| formula | space group | functional | result |
|---|---|---|---|
| Ag5Zn3 | P4/mmm, no. 123 | DFT-r2SCAN | calculated band gap 0.00 eV |
| MgSiCo2 | Fm-3m, no. 225 | RPA@r2SCAN | formation energy from the elements -0.19 eV per atom |
| Pt2Li3 | I4/mmm | DFT-PBEsol | crystal density 9.583 g/cm^3; average distance from each atom to its closest neighbor 2.569 Å; lattice parameter a 2.738 Å; lattice parameter c 19.00 Å; avg. NN distance at the Li site (12 neighbors) 2.782 Å |
| BeZnGe2N4 | Aem2, no. 39 | PET-OMAD-S (machine-learned potential) | formation energy from the elements -0.48 eV per atom |